| crystal | symmetry | system | method | remark | result |
|---|---|---|---|---|---|
| NO adsorbed on Ni-terminated δ-Ni2Si(100) (axes b < a < c) | - | - | detailed balance with unit sticking on RPBE//rev-vdW-DF2 | the same calculation in rev-vdW-DF2 missed its lab check on binding energies | log10 of the thermal desorption rate constant k_des in s⁻¹ at 200 °C -2.3; log10 of the thermal desorption rate constant k_des in s⁻¹ at 300 °C 0.8; log10 of the thermal desorption rate constant k_des in s⁻¹ at 400 °C 3.0 |
| α-PbO2-type TiO2 with 1 In for Ti and 1 Ta for Ti in 8 formula units | - | lowest arrangement found, stress-free, space group C2 | r2SCAN+rVV10 | not checked against measurements; the α-PbO2-type cell's phonons weren't tested | smallest lattice constant 4.606 Å; length of the second-longest cell vector 4.959 Å; max(a, b, c) 5.575 Å; Vf.u. 31.83 Å3; maximum displacement d_max from ideal sites 0.21 Å |
| gas-phase dissociative electron attachment e⁻ + Al(vinyl)Cl2 → Al(vinyl)Cl⁻ + Cl | - | - | CCSD(T)//ωB97X-D3(BJ) | not checked against measurements | minimum energy thermochemically required for the reaction at 0 K 3.41 eV |
| H/Si(001)-(2×1), H-covered everywhere but the reaction site | - | reaction SiHCl3(g) → SiHCl2* + Cl* (dissociative adsorption; SiHCl2 goes to the As atom and Cl to the Si atom) at the two atoms of one dimer (bare Si and bare As), surface supercell of 2.36 nm² | RPBE//r2SCAN+rVV10 | not checked against measurements | E_ads of the unreacted molecule (negative = bound) 0.23 eV; reaction energy ΔE, separated reactants → product 0.49 eV |
| rutile TiO2 | - | (110) film at -1% biaxial strain, space group Imma | PBEsol | not checked against measurements | lowest non-acoustic phonon frequency at the gamma point (24-atom cell, LO-TO splitting omitted) 26 cm⁻¹; maximum optical phonon frequency at Γ (24-atom cell, LO–TO splitting neglected) 814 cm⁻¹ |
| 4H-SiC | P63mc | B on C's site next to interstitial O, 4H polytype, charge +1, Cs symmetry, local vibrational mode: the 3rd highest of 4, mainly a stretch of Si-O, in a phonon gap | r²SCAN | its lab check passed, but had no case like this | ν_harm(¹⁸O) − ν_harm(¹⁶O) for isotopic substitution of the defect O -5.3 cm⁻¹; ¹¹B→¹⁰B isotope shift of the harmonic frequency for the defect's B atom 0.7 cm⁻¹; isotope shift of the harmonic wavenumber (¹³C in place of ¹²C at a nearby C) -8.8 cm-1 |
| gaseous SbCl2(SH)⁺ | - | doublet, cation of: dichloro(sulfanyl)antimony | ωB97X-D3(BJ) | - | Hirshfeld atomic charge of Sb 0.68 e; lowest Hirshfeld partial charge on any Cl atom -0.04 e; most positive Hirshfeld charge on a single Cl atom 0.00 e; sum of Hirshfeld atomic charges over the SH fragment 0.36 e; Hirshfeld Nα − Nβ for the Sb atom 0.00; lowest Hirshfeld atomic spin density among the Cl atoms 0.00 |
| aqueous-phase reaction between H₂O₂ and Si(OH)(OSiH₃)₃ forming H₂O and Si(OOH)(OSiH₃)₃ | - | 1 M undissociated species in pure water, implicit solvent only | PBE0-D3(BJ)/SMD//B3LYP-D4 | checked against only a few measurements | ΔrG(25 °C) 27.4 kJ mol⁻¹ |